* gaseous SiH2=NH, name: silanimine: binary-encounter-Bethe (BEB) theory on Hartree-Fock orbitals with an ωB97M-V threshold (remark: not checked against measurements) electron-impact ionization rate coefficient (Maxwellian electrons, kT = 2 eV) 2e-16 m³/s, electron-impact ionization rate coefficient (Maxwellian electrons, kT = 3 eV) 1.5e-15 m³/s, electron-impact ionization rate coefficient (Maxwellian electrons, kT = 5 eV) 9.5e-15 m³/s, electron-impact ionization rate coefficient (Maxwellian electrons, kT = 10 eV) 4.7e-14 m³/s
* gaseous Te(NH2)2, name: diamidotellurium: binary-encounter-Bethe (BEB) theory on Hartree-Fock orbitals with an ωB97M-V threshold (remark: not checked against measurements) electron-impact ionization rate coefficient (Maxwellian electrons, kT = 2 eV) 6.6e-16 m³/s, electron-impact ionization rate coefficient (Maxwellian electrons, kT = 3 eV) 4e-15 m³/s, electron-impact ionization rate coefficient (Maxwellian electrons, kT = 5 eV) 2e-14 m³/s, electron-impact ionization rate coefficient (Maxwellian electrons, kT = 10 eV) 8.4e-14 m³/s
* gaseous SbO2Br, name: bromodioxoantimony: binary-encounter-Bethe (BEB) theory on Hartree-Fock orbitals with an ωB97M-V threshold (remark: not checked against measurements) electron-impact ionization rate coefficient (Maxwellian electrons, kT = 2 eV) 1.3e-16 m³/s, electron-impact ionization rate coefficient (Maxwellian electrons, kT = 3 eV) 1.4e-15 m³/s, electron-impact ionization rate coefficient (Maxwellian electrons, kT = 5 eV) 1.1e-14 m³/s, electron-impact ionization rate coefficient (Maxwellian electrons, kT = 10 eV) 6.1e-14 m³/s
* gaseous CrOF3, name: trifluorooxochromium: binary-encounter-Bethe (BEB) theory on Hartree-Fock orbitals with an ωB97M-V threshold (remark: not checked against measurements; its ionization threshold is unsure; Hartree-Fock's electronic state may differ from DFT's) electron-impact ionization rate coefficient (Maxwellian electrons, kT = 2 eV) 1e-17 m³/s, electron-impact ionization rate coefficient (Maxwellian electrons, kT = 3 eV) 1.8e-16 m³/s, electron-impact ionization rate coefficient (Maxwellian electrons, kT = 5 eV) 2.3e-15 m³/s, electron-impact ionization rate coefficient (Maxwellian electrons, kT = 10 eV) 2.2e-14 m³/s